We ran r2SCAN+rVV10 on NaLi3I4 in Pca21 and found that its largest longitudinal piezoelectric stress coefficient is 0.32 C/m², its largest longitudinal piezoelectric strain coefficient is 39.8 pC/N, its largest longitudinal piezoelectric voltage coefficient is 658.0 mV m/N, its largest piezoelectric shear coefficient is 49.2 pC/N, its hydrostatic piezoelectric coefficient is 4.3 pC/N and its largest coupling of a longitudinal thickness vibration is 10.6 %.

We ran r2SCAN on BaS₂ in I4/mcm (gap: HSE06, wavelength: 589, thickness: 500) and found that its calculated Kane energy of the transition across the least direct gap is 0.00 eV.

We ran PBEsol on RhSn in P-62m and found that its phonon-limited resistivity at 300 K along the best direction is 2.31 μΩ cm, its ratio of the highest to the lowest resistivity by direction is 18.80, its phonon-limited resistivity at 77 K by Ziman's formula is 1.12 μΩ cm, its rise of the phonon-limited resistivity with temperature at 300 K is 0.35 % per K, its Drude lifetime of the electrons at 300 K is 28.4 fs and its plasma energy in PBEsol is 5.24 eV.

We ran r2SCAN on RhPdPb4 in I422 and found that its phonon-limited resistivity at 300 K along the best direction in r2SCAN is 40.32 μΩ cm.

We ran vdW-DF-cx on HSTl in Pnma and found that its net moment is 0.0 μB/atom.

When ScHf2Ti5N8 in I4/mmm is calculated with r2SCAN, the volume is 10 Å³/atom.

When TlSe-type InSe₂Tl is calculated with r2SCAN+rVV10, the lowest optical vibration is 21 cm⁻¹, the highest vibration at Γ, with the longitudinal shift is 235 cm⁻¹ and the frequency of Tl in step with its own copies is 43 cm⁻¹.

When Ir₃Nb in Pm-3m is calculated with PBEsol, quasi-harmonic to first order, the mean linear thermal expansion at 300 K by PBEsol is 6.1 10⁻⁶/K, the mean linear thermal expansion from 300 to 1000 K by PBEsol is 6.4 10⁻⁶/K and the mean Grüneisen parameter at 300 K by PBEsol is 2.30.

When La2NiN2 in I4/mmm is calculated with r2SCAN, the net moment is 0.0 μB/atom.

We ran r2SCAN on delafossite CuO₂Rh in R-3m and found that its share of the lattice thermal conductivity that is tunnelling between modes at 300 K by the Boltzmann equation in r2SCAN is 0.0 %, its mean width of the phonons, as a share of their frequency, at 300 K by the Boltzmann equation in r2SCAN is 0.5 %, its mean lattice thermal conductivity with one isotope of each element at 300 K by the Boltzmann equation in r2SCAN is 83.57 W/(m K) and its share of the heat-carrying phonons' scattering that is by four-phonon collisions at 300 K by the Boltzmann equation in r2SCAN is 19 %.

We ran HSE06 on Rb2(NO2)(OH)·H2O in Pm and found that its calculated band gap is 4.3 eV.

We ran r2SCAN on LiVB4 in P6/mmm and found that its energy of formation is -0.5 eV/atom.

When Rb6HgSe4 in P63mc is calculated with r2SCAN+rVV10, the volume is 37 Å³/atom.

When GePtTh in P-6m2 is calculated with PBEsol, the density is 13.20 g/cm³ and the states at Fermi level is 0.56 per eV per atom.

When AgLiS₄Y₂ in R-3m is calculated with HSE06, the calculated least direct gap is 3.38 eV.

We ran r2SCAN+rVV10 on YIrSn in P-62m and found that its density is 10.62 g/cm³, its energy above competing phases is -78 meV/atom, its cohesive energy is 6.06 eV/atom and its states at Fermi level is 0.64 per eV per atom.

We ran r2SCAN+D4 on LiTiN3 in C2/m and found that its strongest infrared line is 216 cm⁻¹, its strength of the strongest infrared line is 2415 km/mol per formula unit, its strength per volume of all the infrared lines is 183.02 km/mol per Å³ and its highest vibration at Γ, without the longitudinal shift is 2312 cm⁻¹.

We ran PBEsol, at 300 K with vibrations on DyCoIn5 in P4/mmm and found that its volume at 300 K with vibrations by PBEsol is 21.64 Å³ per atom.

When I₂NbO in C2 is calculated with r2SCAN, of the electrons alone, the refractive index is 2.618 and the birefringence is 0.628.

We ran r2SCAN on Sb₂Ti₃WZr₃ in P-62m (remark: the magnetic order is undecided) and found that its net moment is 0.0 μB/atom.

When BF₄Li in Cmcm is calculated with r2SCAN, the static permittivity is 6.

We ran G0W0 from r2SCAN on AsIn₃Se₃ in R3m (start: r²SCAN) and found that its least direct gap by G0W0 from r2SCAN is 1.61 eV and its excess of the least direct gap over the band gap by G0W0 from r2SCAN is 0.03 eV.

We ran HSE06+D3 on ClLuTe in Pmmn and found that its net moment is 0.0 μB/atom.

When RbLi2P in Pmmn is calculated with time-dependent LDA, the main peak of electron energy loss by TDDFT is 10.2 eV.

We ran r2SCAN+rVV10 on Pt2Te3 in R-3m and found that its calculated band gap is 0.0 eV.

We ran r2SCAN on LiMgBS3 in P6322 and found that its density is 2.34 g/cm³, its energy above competing phases is 29 meV/atom and its cohesive energy is 4.20 eV/atom.

When LiRhGeO4 in Imma is calculated with r2SCAN, the net moment is 0.0 μB/atom.

When delafossite AgCrO₂ in R-3m is calculated with r2SCAN+U, the density-of-states mass of the electrons is 1.23 mₑ, the electrons' least distance to the next band, among the states near their edge is 0.63 eV, the electron mass in the lightest direction is 0.55 mₑ, the electron mass in the heaviest direction is 1.30 mₑ, the electrons' distance to the next band at their edge is 1.25 eV and the density-of-states mass of the holes is 14.20 mₑ.

We ran r2SCANh on O₆Rb₂TiU in R3m and found that its calculated band gap is 3.1 eV.

We ran linear response in PBEsol on Ir₃PTh in I4mm and found that its electron-phonon coupling λ is 0.45.

We ran HSE06 on LiYMgAs2 in P3m1 and found that its static permittivity is 18.

We ran r2SCAN on Na6ZrO5 in I4mm and found that its volume is 13 Å³/atom.